Computed values

Calculations on a Ge atom occupying a Si lattice site neighboring an O atom occupying a N lattice site (Ge_Si–O_N) in β-trisilicon tetranitride (P63/m, hexagonal) with r²SCAN yield a transition level above valence band (+1/-1) of 2.29 eV.